Calculated properties

Q: What does HSE06 on r2SCAN geometries give for an O atom (bonded to 2 In and 2 Ga; 1.99 Å from the defect) at an O vacancy holding two H (charge +2; as one H on metal and a hydroxyl; the missing O was bonded to 3 Ga; nearest metals Ga at 1.6 Å, Ga at 2.1 Å, Ga at 2.7 Å, Ga at 2.9 Å and In at 3.4 Å) in a-InGaZnO4 cooled at a rate of 3 × 10¹² K/s (remark: such values missed their lab check; a learned potential made the glass; includes a lasting rearrangement of the glass)?
A: The quadrupole coupling C_Q of ¹⁷O is -2.06 MHz.